{"formula": "HfRuIrAl", "sg": "F-43m", "xc": "vdW-DF2", "v_L (polycrystal) [km s⁻¹]": 4.965, "shear sound speed (polycrystalline) [km s⁻¹]": 2.734, "Debye temperature from elastic constants [K]": 356.6}